Sr2PtSn6 (space group P-3m1), (0001) surface, 12.0 Å film by v2-sregTM (remark: doubtful) => mean density of states in a window of roughly ±0.2 eV centred on EF 0.554 states/eV per atom
SrPdAl3, (100) film, about 13 Å thick, with Ga for the outermost Al by mBEEF (remark: doubtful) => mean density of states in a window of roughly ±0.2 eV centred on EF 0.476 states/eV per atom
Co2Pd3Ni4 (space group C2/m), (110) face, 10.2 Å thick film by LDA => mean density of states in a window of roughly ±0.2 eV centred on EF 1.387 states/eV per atom, electron spin polarization in an energy window around EF -78.13 %, largest single-site spin moment (m_max) 1.994 μ_B
TaMnCo2 (space group Fm-3m), (110) face, 4.2 Å thick film by r²SCAN => mean density of states in a window of roughly ±0.2 eV centred on EF 0.865 states/eV per atom, electron spin polarization in an energy window around EF -22.47 %, largest single-site spin moment (m_max) 3.840 μ_B
CoPtNi2 (space group I-4m2), (100) surface, 3.6 Å film by PBEsol+SOC => mean density of states in a window of roughly ±0.2 eV centred on EF 1.601 states/eV per atom, largest single-site spin moment (m_max) 1.995 μ_B, largest absolute orbital contribution to an atom's magnetic moment 0.105 μ_B
Ti2MoCu (space group Fm-3m), (110) face, 8.7 Å thick film by TM => mean density of states in a window of roughly ±0.2 eV centred on EF 1.001 states/eV per atom
BaPt2Ga2 (space group P4/nmm), (100) face, 4.4 Å thick film by HSE06 (remark: doubtful) => mean density of states in a window of roughly ±0.2 eV centred on EF 0.334 states/eV per atom
VIr8 (space group I4/mmm) by PBEsol => mean density of states in a window of roughly ±0.2 eV centred on EF 0.837 states/eV per atom, Hill shear modulus 230.8 GPa, Hill-averaged Young's modulus 573.5 GPa, single-crystal elastic constant C11 701.4 GPa, single-crystal elastic constant C12 150.2 GPa, single-crystal elastic constant C13 259.4 GPa
Fe2Si (space group P-62m), (10-10) face, 11.1 Å thick film by PBEsol => mean density of states in a window of roughly ±0.2 eV centred on EF 0.869 states/eV per atom, electron spin polarization in an energy window around EF -46.97 %, largest single-site spin moment (m_max) 2.395 μ_B
V5Al3 (space group I-4m2), (100) face, 5.5 Å thick film by HSEsol => mean density of states in a window of roughly ±0.2 eV centred on EF 0.688 states/eV per atom
V4AgTe8 (space group F-43m), (001) surface, 5.4 Å film by LDA => mean density of states in a window of roughly ±0.2 eV centred on EF 0.922 states/eV per atom, electron spin polarization in an energy window around EF 58.41 %, largest single-site spin moment (m_max) 1.509 μ_B
V3Mo (space group Cmcm), (110) surface, 14.6 Å film by rev-vdW-DF2 => mean density of states in a window of roughly ±0.2 eV centred on EF 1.298 states/eV per atom